Al₅In₆Cu₁₂TlS₂₄ (C2, monoclinic)
functional: r2SCAN meta-GGA
electronic permittivity by r2SCAN: 7.50

(20-21) Zr₃InN₂ surface (P6₃/mmc, hexagonal)
functional: r2SCAN meta-GGA
surface energy: 1.62 J/m²

WNa₃O₅ (P2₁/c, monoclinic)
functional: r2SCAN+U
energy of formation: -1.95 eV per atom

AlB₁₁C₃N₁₀ (Aem2, orthorhombic)
functional: r2SCAN meta-GGA
net moment: 0.00 μB per atom

NaBa2Ca2B3N6 (C2/m), (110) surface
functional: r2SCAN meta-GGA
remark: may be polar
surface energy: 1.10 J/m²

(100) ScLuAs₂ surface (I4₁/amd, tetragonal)
functional: the study of adsorption in BEEF-vdW (on RPBE's structures)
spread of the adsorption energy of O over BEEF-vdW's ensemble: 0.32 eV

(101) TaHf₅Rb₂N₉ surface (Cm, monoclinic)
functional: r2SCAN meta-GGA
surface energy: 1.21 J/m²

Ga₁₈La₆Ca₅O₆SeS₃₆ (P1, triclinic)
functional: HSE06 hybrid DFT
density: 3.75 g/cm³

Y₄C₅ (Pbam, orthorhombic)
functional: r2SCAN+rVV10
energy of formation: -0.49 eV per atom

Ca11ThC24 (Pm)
functional: r2SCANh
volume: 16.0 Å³ per atom

(0001) Al₁₃Cu₂Ni₁₂Ge₂ surface (P-3m1, trigonal), no spin
functional: r2SCAN meta-GGA
surface energy: 0.79 J/m²

(151) Cu₂Ni₂Nb surface (Cmcm, orthorhombic), no spin
functional: r2SCAN meta-GGA
work function: 4.74 eV

(211) tetragonal NbKO₃ surface
functional: r2SCAN meta-GGA
surface energy: 0.93 J/m²

(001) Au₂MoW₂Si₅ surface (Pmmn, orthorhombic)
functional: r2SCAN meta-GGA
surface energy: 1.09 J/m²

K₂SbAsF₁₀ (P1, triclinic)
functional: r2SCAN+rVV10
theoretical band gap: 3.98 eV

Cd₃Hg₇AgGdTe₄Se₈ (P1, triclinic)
functional: HSE06 hybrid DFT
theoretical band gap: 0.69 eV